Task: estimate the r2SCAN result for GeSb2Te4 (GST124) (I-4m2, No. 119) (at 1 GPa).
Answer: volumetric strain -2.117 %

Q: What does PBE give for Bi (P4/nmm) (at 3 GPa)?
A: The volumetric strain is -6.623 %.

Q: What does PBE+D3(BJ) give for ReMo3S8 (P-6m2, No. 187) (at 3 GPa)?
A: The volumetric strain is -4.746 %.

Q: What does r2SCAN give for RuTiO3 (R3c, No. 161) (at 7.5 GPa)?
A: The volumetric strain is -2.958 %.